Simulation summary

crystal; symmetry; method; calculated least direct gap [eV]
LiBiTeO₆; P312; HSE06; 3.13
K3BN2; P21/c; HSE06; 2.77
SrMgS₂; R3̄m; HSE06; 4.13
LiAgI₂; I4₁/amd; HSE06; 3.68